First-principles data

When a Hf atom (bonded to 7 O at 2.04 to 2.23 Å; 6.3 Å into the orthorhombic HfO2 from the interface) in a stack of orthorhombic HfO2(100) on amorphous SiO2 is calculated with HSE06 ΔSCF (remark: atoms' shifts narrowly missed their lab check; one small model of the interface; the frozen core made Hf's shifts 21% too large in test molecules), the core-level Hf 4f binding-energy shift (relative to the mean line inside the orthorhombic HfO2) is -0.01 eV.

When atomic O adsorbed on bare θ-TaN(0001), ending in Ta (coverage of 1.12 nm⁻²) is calculated with rev-vdW-DF2 (remark: the surface is metastable, as it has a lower form), the shortest bond from adsorbate O to surface Ta is 2.05 Å.

When a C atom (in C9H17HfN2; bonded to H, 2 C and Hf; one of 5 alike) of the adsorbed product of the step O-H* + HfCp(NMe2)3 → O-Hf(C5H5)(NMe2)2* + HNMe2 on OH-terminated α-cristobalite SiO2(101) bearing 4.9 single Si–OH groups per square nanometer (surface coverage 0.61 nm⁻²) is calculated with PBEsol ΔSCF on r²SCAN+rVV10 geometries (remark: not checked against measurements; the product may have lower forms), the core-level C 1s binding-energy shift (relative to C bonded to H, 2 C and Hf in gaseous HfCp(NMe2)3) is 0.32 eV.

When an isolated pair of neutral Ca and Cs atoms (lowest electronic state found, relative to the separate atoms) is calculated with scalar-relativistic ωB97M-V (remark: not checked against measurements), the interaction energy (0.6 Å apart) is 1060.0 eV, the interaction energy (0.7 Å apart) is 640.3 eV, the interaction energy (0.8 Å apart) is 415.1 eV, the interaction energy (0.9 Å apart) is 282.8 eV, the interaction energy (1 Å apart) is 197.1 eV and the interaction energy (1.1 Å apart) is 136.9 eV.

When an O atom (bonded to 3 In and 1 Zn; 3.33 Å from the defect) at interstitial H (charge +1; as a hydroxyl; nearest metals In at 2.4 Å, Zn at 2.5 Å, In at 2.6 Å, Zn at 2.9 Å and In at 3.2 Å) in amorphous In-Zn mixed oxide with a molar In-to-Zn ratio of 5:1 is calculated with LAK on r²SCAN geometries (remark: such values missed their lab check; a learned potential made the glass), the quadrupole coupling C_Q of ¹⁷O is -2.94 MHz.

We ran r²SCAN+rVV10 on rescaled rev-vdW-DF2 geometries on I in place of one Mo atom 3.1 Å below the Si-terminated tetragonal MoSi2(112) surface (remark: the same calculation in rev-vdW-DF2 missed its lab check on pure metals; metastable, as a structure with a displaced host atom lies over 1 eV lower; reference state: metastable, as a structure with a displaced host atom lies lower) and found that its segregation energy (from the like site 5.0 Å deep, negative if this site is favored) is -1.02 eV.

We ran harmonic transition-state theory on RPBE//rev-vdW-DF2 on the surface reaction Al(CH3CH(CH2)CH3)3(ads) + TiF4(ads) → Al(CH3CH(CH2)CH3)3F(ads) + TiF3(ads) on Al-terminated γ-TiAl(110) (remark: a lower path, on which other bonds change too, may exist; a much lower path may exist; further bonds break past the saddle) and found that its log10 of the forward rate constant in s⁻¹ (200 °C, per site at unit coverages) is -8.1, its log10 of the forward rate constant in s⁻¹ (300 °C, per site at unit coverages) is -4.2 and its log10 of the forward rate constant in s⁻¹ (400 °C, per site at unit coverages) is -1.4.

We ran LAK on r²SCAN geometries on an O atom (bonded to 1 In, 1 Ga and 1 Zn; 3.79 Å from the defect) at an O vacancy holding one H (charge +1; as H on metal; the missing O was bonded to 2 In and 1 Ga; nearest metals Ga at 1.9 Å, In at 2.1 Å, In at 2.7 Å, In at 3.5 Å and In at 3.6 Å) in amorphous InGaZnO4 (remark: such values missed their lab check; a learned potential made the glass) and found that its quadrupole coupling C_Q of ¹⁷O is 4.30 MHz.

We ran ωB97M-V//r²SCAN+rVV10 on the ligand transfer F* + SiCl4 → Cl* + SiFCl3, which hands Cl to a top Ti atom (originally bonded to 4 O and 2 F) on fluorinated anatase TiO2(101) with an F coverage of 10.3 nm⁻² (simulation cell with a 1.16 nm² cross-section parallel to the surface) (remark: r2SCAN+rVV10 missed its lab check on barriers) and found that its activation barrier (from the adsorbed state) is 1.48 eV, its transition-state energy (relative to the separated reactants) is 1.11 eV, its reverse barrier (from the adsorbed products) is 1.76 eV and its overall barrier (largest rise from any state to a later one, desorption included) is 1.48 eV.

We ran r²SCAN+rVV10//rev-vdW-DF2 on cyclo[C(CH2CH3)CH2CH2CHCH]* on Ru(10-11) (remark: the same calculation in rev-vdW-DF2 missed its lab check) and found that its formation energy (against CH4(g) and H2(g)) is 4.62 eV.

We ran r²SCAN ΔSCF on a C atom (bonded to 6 Ti at 2.07 to 2.12 Å; 2.0 Å into the electrode from the electrode's outer plane) in a stack of amorphous HfO2 between Ti3AlC(001) electrodes (remark: atoms' shifts narrowly missed their lab check; one small model of the interface; the stack's own moments are left out) and found that its core-level C 1s binding energy (from the Fermi level, calibrated to one measured line) is 282.09 eV and its core-level C 1s binding-energy shift (relative to the mean line inside the electrode) is -0.01 eV.

When a freestanding 1.24-nm-thick (111)-oriented thin film of cubic Cu (Fm-3m) (conduction along [10-1] at 300 K, 6 atomic planes thick) is calculated with r²SCAN (remark: not checked against measurements), the ballistic conductance per width is 19.3 G₀/nm, the ballistic conductance per cross-sectional area is 1.21 ×10¹⁵ S/m², the ratio to the bulk's ballistic conductance per area is 1.03 and the ratio to the bulk's conductivity (at the same constant relaxation time) is 0.983.

When the reaction CH3CHCH* → CH3CCH* + H* on Si-terminated TaSi2(10-12) is calculated with harmonic transition-state theory on r²SCAN+rVV10//rev-vdW-DF2 (remark: the same calculation in rev-vdW-DF2 missed its lab check on barriers), the log10 of the forward rate constant in s⁻¹ (200 °C) is 5.8, the log10 of the forward rate constant in s⁻¹ (300 °C) is 6.9, the log10 of the forward rate constant in s⁻¹ (400 °C) is 7.7 and the log10 of the backward rate constant in s⁻¹ (300 °C, per site at unit coverages) is 5.4.

When SiHBr adsorbed on Si-terminated Mo3Si(110) is calculated with r²SCAN+rVV10//rev-vdW-DF2 (remark: the same calculation in rev-vdW-DF2 missed its lab check; some starts fell apart, so it may be short-lived), the formation energy (against SiH4(g), HBr(g) and H2(g)) is -1.91 eV.

We ran transition-state theory on r²SCAN+rVV10 on tetrakis(ethylmethylamido)hafnium adsorbed on Pt (111), bare (cell footprint 1.07 nm²) (remark: crowded by its periodic images; its electronic state is in doubt) and found that its Arrhenius activation energy of molecular desorption (250 °C) is 4.14 eV, its log10 of the prefactor of molecular desorption in s⁻¹ (250 °C) is 23.8, its log10 of the rate constant of molecular desorption in s⁻¹ (150 °C) is -25.6, its log10 of the rate constant of molecular desorption in s⁻¹ (250 °C) is -16.1, its log10 of the rate constant of molecular desorption in s⁻¹ (350 °C) is -9.8 and its log10 of the rate constant of molecular desorption in s⁻¹ (450 °C) is -5.2.

We ran PBEsol (partly with r²SCAN force constants) + T-matrix and Boltzmann transport on Ge on In's site in zinc-blende InP (F-43m) (charge +1, no free-carrier scattering, 1e20 defects/cm³) (remark: the same calculation in r2SCAN missed its lab check on dopants that give free carriers; the defect's scattering is probably a little low) and found that its reduction of the lattice thermal conductivity at 300 K is 40 % and its added thermal resistivity at 300 K is 13 m K/kW.

We ran RPBE ΔSCF on r²SCAN+rVV10 geometries on a surface Ti atom (bonded to 5 N, and to N of the adsorbate; level with the adsorbate-free surface's top heavy atom; one of 3 alike) beside intact adsorbed HfCp(NMe2)3 on clean (100) surface of TiN (surface coverage 0.86 nm⁻²) (remark: its lab check passed, but had no case like this; its calibration, in a metal, may not carry over) and found that its core-level Ti 2p3/2 binding energy (from the Fermi level, calibrated to one measured line) is 454.89 eV.

We ran RPBE on r²SCAN+rVV10 geometries on single Na atom on freestanding pristine monolayer 1T-TiS2 (remark: not checked against measurements) and found that its barrier to pass through the sheet from where it lands is 4.15 eV.

When H2SO4-assisted hydrolysis of the Si–O bond in the SiO2 cluster model Si(OH)2F-OSi(OH)3 in aqueous solution (3 extra explicit H2O, [preassociated etchant] = 1 M, associative mechanism) is calculated with PBE0-D3(BJ)/SMD//B3LYP-D4 (remark: this method missed its lab check; the change with temperature is unreliable), the log10 of the Eyring rate per bond in s⁻¹ (80 °C, 1 mol/L of preassociated etchant) is 2.6 and the log10 of the Eyring rate per bond in s⁻¹ (160 °C, 1 mol/L of preassociated etchant) is 2.2.

When monoclinic (P21/c) ZrO2 where Gd and Sc occupy 3.12% and 3.12% of the cation sites and compensating vacancies occupy 1.56% of the O sites (0 GPa, Zr30GdScO63 quasirandom supercell, single configuration) is calculated with HSE06 on r²SCAN+rVV10 geometries (remark: not checked against measurements; 4f levels left out), the highest filled level relative to the polar Pca21 phase's (aligned at the anions) is -0.03 eV and the lowest empty level relative to the polar Pca21 phase's (aligned at the anions) is 0.14 eV.

We ran r²SCAN on a vacancy on the indium sublattice (VIn) in CuAu-I ordered InGaAs2 (P-4m2) (atomically ordered alloy, global-minimum geometry for each charge state q) (remark: not checked against measurements) and found that its lowest principal value of the elastic dipole (positive if it expands the crystal) (charge -1, Fermi level at the valence band top) is -14.0 eV, its middle principal value of the elastic dipole (positive if it expands the crystal) (charge -1, Fermi level at the valence band top) is -14.0 eV and its highest principal value of the elastic dipole (positive if it expands the crystal) (charge -1, Fermi level at the valence band top) is -3.5 eV.

We ran harmonic transition-state theory on rev-vdW-DF2 on CH3C(CH2)N(a) → CH3C(CH)N(a) + H(a) on the Mo(110) facet (remark: this method missed its lab check on barriers) and found that its log10 of the forward rate constant in s⁻¹ (200 °C) is 9.5, its log10 of the forward rate constant in s⁻¹ (300 °C) is 10.2, its log10 of the forward rate constant in s⁻¹ (400 °C) is 10.6 and its log10 of the backward rate constant in s⁻¹ (300 °C, per site at unit coverages) is 5.5.

We ran one-shot HSE06 on r²SCAN+rVV10 orbitals and geometries on an isolated slab with 8 metal-atom layers built from bulk P42/nmc HfO2 in the (001) orientation (bare slab, Miller indices for a 3.6 × 3.6 × 5.2 Å cell) (remark: not checked against measurements; the k-mesh can miss a band edge) and found that its electron affinity (from the bulk band edge, mean of both faces) is 2.71 eV.

We ran HSE06 on r²SCAN geometries on a Ga atom (bonded to 5 O at 1.82 to 2.25 Å) in amorphous indium gallium zinc oxide with an atomic ratio of In:Ga:Zn = 2:1:2 (quenched sample no. 2, free of defects) (remark: such values missed their lab check; a learned potential made the glass) and found that its quadrupole coupling C_Q of ⁷¹Ga is -17.1 MHz.